InGa4N2As3 (space group R3m), (11-20) slab, 3.7 Å thick film by PBEsol => ionisation energy 5.5 eV
MgCd4HgS6 (space group Cm), neutral Hg-on-Cd antisite (site 1 of 4), 36-atom cell, from the pure elements by r2SCAN => defect formation enthalpy ΔHf 1.2 eV
Ti3B4 (space group Immm), B-site Br (Br_B) (3-fold site), 12.5% Br-doped by PBEsol+DMFT => largest long-lived d-shell local moment in the paramagnetic state 0.042 μB, largest instantaneous d-electron local moment 1.595 μB
LuSeO3F (space group P21/m), H substituting for O (3-fold site), 1 in 12 by r2SCAN => total magnetization of the cell 1 μB
TaCr2 (space group Fd-3m), Cr-site Li (Li_Cr), 6.25% Li-doped by HSE06 => density of states N(E) averaged over approximately EF ± 0.4 eV 0.451 states/eV per atom
Ti10VSb5 (space group C2), neutral V-on-Sb antisite (next to 10 Ti), 32-atom cell, from the pure elements by HSE06 (remark: doubtful: it includes the strain energy of another functional's geometry) => defect formation enthalpy ΔHf 2.5 eV
TiV27Co4 (space group I4/mmm) by r2SCAN => density of states N(E) averaged over approximately EF ± 0.4 eV 1.276 states/eV per atom
ordered Hf0.25Zr0.25Ti1.5Ge (space group Amm2) by PET-OMAD-S (machine-learned potential) => cell volume per atom 17 Å³ per atom